amorphous InGaZnO4, O atom (bonded to 2 In and 1 Ga at 1.92 to 2.12 Å), defect-free, quenched sample 6; DFT-r2SCAN (remark: such values missed their lab check; a learned potential made the glass); electric quadrupole coupling constant C_Q of the O-17 nucleus: 5.34 MHz; EFG asymmetry parameter η: 0.13